We ran DFT (r2SCAN) on a Ga atom (bonded to 4 O; 3.52 Å from the defect) at an O vacancy with one H 2.5 Å away (charge -1; as H on metal; the missing O was bonded to 1 Ga and 2 Zn; the metals nearest to the vacant site are Ga at 1.6 Å, Zn at 1.7 Å, Zn at 2.2 Å, Ga at 2.9 Å and Ga at 3.3 Å) in a-GaZnO (Ga:Zn = 1:1) (remark: such values missed their lab check; a learned potential made the glass; metals trap two of the electrons) and found that its C_Q(⁷¹Ga) is 13.6 MHz and its asymmetry parameter η of the electric field gradient tensor is 0.41.